CdInAlO4 (R3m), +0.75% biaxial strain in the (0001) plane
functional: SevenNet-l3i5 (machine-learned potential)
energy relative to the unstrained cell: 0.936 meV/atom
mean in-plane stress, positive in tension: 1.552 GPa

Li2TaNbO6 (R-3), -2.4% uniaxial strain along [0001]
functional: PBEsol
remark: doubtful
hole mass (harmonic mean over directions): 0.820 m_e

Sc5In3N8 (Pmm2), +2.4% uniaxial strain along [010], other dimensions held
functional: PET-OMat-S (machine-learned potential)
energy relative to the unstrained cell: 5.833 meV/atom
uniaxial stress, positive in tension: 6.148 GPa

Hf4Ti2C3N3 (Pm), +4.5% shear strain between [001] and [010]
functional: PBE
density of states within about 0.4 eV of the Fermi level: 0.270 states/eV per atom
energy relative to the unstrained cell: 13.22 meV/atom
shear stress: 8.167 GPa